{"compound": "NbMo2ReS8", "space_group": "P-6m2", "system": "-0.8% biaxial strain parallel to (0001)", "method": "PBE+D3(BJ)", "out-of-plane strain normal to (0001) [%]": 0.254}
{"compound": "In2Al5AsSb4P2", "space_group": "Cm", "system": "+1% uniaxial strain along [100]", "method": "GGA-PBEsol", "maximum distance from P to its first-shell neighbors [angstrom]": 2.584, "mean lateral strain ε_lat [%]": -0.322}
{"compound": "InSb-I", "system": "+2% biaxial strain parallel to (001)", "method": "PET-OMat-S (machine-learned potential)", "frequency of the lowest Γ-point optical mode (negative values denote imaginary frequencies) [cm-1]": 156.3}
{"compound": "WSeTe", "system": "nanosheet", "method": "WC", "remark": "doubtful", "effective mass of electrons [m₀]": 0.53}